clean AlN(10-10), surface Al atom (bonded to 3 N, and to O of the adsorbate; 0.1 Å above the adsorbate-free surface's top heavy atom) beside reacted MeOH (split into CH3O (on Al) and H (on N)), coverage 1.08 × 10¹⁴ cm⁻² by r2SCAN ΔSCF on r2SCAN+rVV10 geometries (remark: its lab check passed, but had no case like this; other products may be lower) → ΔEB(Al 2p3/2) relative to the substrate line 0.31 eV, ΔBE_initial(Al 2p3/2) vs. substrate peak -0.07 eV, final-state contribution to the Al 2p3/2 core-level shift relative to the substrate peak 0.38 eV
bare alpha-Al2O3 (0001), surface Al atom (bonded to 6 O; 0.7 Å below the adsorbate-free surface's top heavy atom) beside the adsorbed product of the step SiMe3Cl → SiMe3* + Cl*, coverage 0.73 × 10¹⁴ cm⁻² by PBEsol ΔSCF on r2SCAN+rVV10 geometries (remark: its lab check passed, but had no case like this; the product may have lower forms) → ΔEB(Al 2p3/2) relative to the substrate line 0.04 eV
bare RuAl(110), surface Al atom (bonded to 6 Ru and 4 Al, and to Cl and Si of the adsorbate; level with the adsorbate-free surface's top heavy atom) beside reacted SiCl2 (split into ClSi (on Al and Ru) and Cl (on Al and Ru)), coverage 1.00 per nm² by RPBE ΔSCF on r2SCAN+rVV10 geometries (remark: its lab check passed, but had no case like this; other products may be lower) → ΔEB(Al 2p3/2) relative to the substrate line 0.95 eV
clean NiAl(110), surface Al atom (bonded to 6 Ni and 3 Al, and to Cl and P of the adsorbate; level with the adsorbate-free surface's top heavy atom) beside reacted PCl3 (split into P (on Al and Ni) and 3 × Cl (on Al and Ni)), coverage 1.08 × 10¹⁴ cm⁻² by r2SCAN ΔSCF on r2SCAN+rVV10 geometries (remark: its lab check passed, but had no case like this; other products may be lower) → ΔEB(Al 2p3/2) relative to the substrate line 0.73 eV, ΔBE_initial(Al 2p3/2) vs. substrate peak 0.70 eV, final-state contribution to the Al 2p3/2 core-level shift relative to the substrate peak 0.03 eV